At the DFT-r2SCAN level, Ca substituting for Ba (6-fold site) in Ba3Cr2O8 (R-3m) (1 in 6) shows a substitution energy of 0.47 eV. At the DFT-PBEsol level, ScAl2 (10-10) (P6_3/mmc, No. 194) (4.6 Å film) shows an average DOS within approximately ±0.2 eV of the Fermi level of 0.582 states/eV per atom.